LAK on r2SCAN geometries run on glassy InGaZnO4, Zn atom (neighbours O at 1.92, 1.96 and 2.01 Å; H at 1.74 Å; nearest metal In at 3.09 Å; 1.74 Å from the defect) at an O vacancy holding one H (charge +1; as H on metal; the missing O was bonded to 3 In and 1 Zn; nearest metals Zn at 1.9 Å, In at 2.0 Å, In at 2.4 Å, In at 2.4 Å and Ga at 3.5 Å) (remark: such values missed their lab check; a learned potential made the glass; the sign means little, as η is near 1) finished: C_Q(⁶⁷Zn) = 20.6 MHz, EFG asymmetry parameter η = 0.86
r2SCAN with semicore states run on amorphous In-Zn-O with In:Zn = 1:5, Zn atom (bonded to 4 O at 1.92 to 2.13 Å) (the lower in coupling of 2 such), pristine, quenched model 2 (remark: such values missed their lab check; a learned potential made the glass) finished: C_Q(⁶⁷Zn) = -19.9 MHz